According to r2SCAN+rVV10, HfO2 (polar orthorhombic Pca2₁) doped with Be on 3.12% of the cation sublattice and charge-balanced by vacancies on 1.56% of O sites (0 GPa, Hf31BeO63 quasirandom supercell, single configuration) has a cell volume normalized per cation site of 33.13 Å3 and a d_polar, anion average, referenced to fluorite sites of 0.267 Å.
According to HSE06 + transition-state theory with a kT/h prefactor, a Si dangling bond (backed by two Si and one Ge, a model of the Pb1 centre) near the interface of SiO2 on biaxially strained Si0.5Ge0.5(001) (in-plane lattice constant of Si) (1.0 Å into the Si0.5Ge0.5 from interface 1, total charge +1, reaction: Si-H + H in a bond of the channel → bare Si + H2) (remark: one path at one site in one model; this method missed its lab check) has a base-10 logarithm of the reverse rate constant (s⁻¹) including zero-point energy at 125 °C of 3.9 and a base-10 logarithm of the reverse rate constant (s⁻¹) including zero-point energy at 400 °C of 7.8.
At the transition-state theory on optB88-vdW//r2SCAN+rVV10 level, the reaction O-[C3H9Si]* + Ru(EtCp)2 → O-Ru(EtCp)* + [C3H9Si]EtCp (Ru(EtCp)2 = bis(ethylcyclopentadienyl)ruthenium) at a full inhibitor layer of (dimethylamino)trimethylsilane (bound by SiMe3(NMe2) + H* → SiC3H9* + C2H7N; 2.5 per nm²), less one molecule per cell, on disordered RuO2 layer on Ru(0001), with 3.8 OH per nm² (a model of ruthenium's native oxide) (1.57 nm² cell, gas at 10 Pa) (remark: not checked against measurements; a structure isn't fully relaxed; from a constrained structure, not a true saddle; its electronic state is in doubt; one patch of a glass that a learned potential made; other bonds change too; the final products' energy is unknown; with estimated vibrations) shows a log10 of net reaction events per site per second at 150 °C, disregarding competing reactions of -32.0, a log10 of net reaction events per site per second at 250 °C, disregarding competing reactions of -26.3 and a log10 of net reaction events per site per second at 350 °C, disregarding competing reactions of -22.3.
According to r2SCAN+rVV10, calcium- and oxygen-doped cubic rocksalt Al0.67Sc0.33N (4.17% of cation sites and 4.17% of anion sites, respectively) (0 GPa, Al30Sc16Ca2N46O2 quasirandom supercell, single configuration) has a cell volume normalized per cation site of 19.20 Å3.